Crystal & Symmetry & Functional & Absorption of a small sphere in water (400 to 700 nm) [μm²/μm³] & Absorption of a small sphere in water (700 to 1350 nm) [μm²/μm³] \\
\hline
Ge$_{3}$IrV$_{12}$ & Pmmm, No. 47 & DFT-r2SCAN & 11 & 3.0 \\